Calculated properties

Within LC-ωPBE, a Si dangling bond (three Si back-bonds) near the interface of SiO2 on Si0.75Ge0.25(001) coherently strained to Si (0.8 Å into the Si0.75Ge0.25 from interface 2, total charge 0, reaction: Si• + HF → Si-F + H) (remark: one path at one site in one model; not checked against measurements) is found to have a reaction energy from separated reactants to separated products of 0.28 eV. a Ga dangling bond (backed by three As) near the interface of HfO2 on GaAs(110) (1.0 Å into the GaAs from interface 2, the lower (110) face of GaAs against HfO2, total charge 0, reaction: Ga• + HF → Ga-F + H) was studied in LC-ωPBE (remark: one path at one site in one model; not checked against measurements), where its reaction energy from separated reactants to separated products equals 0.28 eV. Within r2SCAN, a Ge•(Si₂Ge) dangling bond near the relaxed Si0.5Ge0.5(001)/SiO2 boundary (0.9 Å into the Si0.5Ge0.5 from interface 1, total charge 0, reaction: Ge• + HCl → Ge-Cl + H) (remark: one path at one site in one model; an end point may not be fully relaxed; not checked against measurements) is found to have a reaction energy from separated reactants to separated products of 1.09 eV. a Si dangling bond (backed by two Si and one O) near the interface of Al2O3 on Si(001) (0.6 Å into the Si from interface 1, the upper (001) face of Si against Al2O3, total charge 0, reaction: Si• + H2 → Si-H + H) was studied in r2SCAN+rVV10 (remark: one path at one site in one model; may include a change elsewhere in the stack; the same calculation in HSE06 missed its lab check), where its reaction energy from separated reactants to separated products equals 1.21 eV.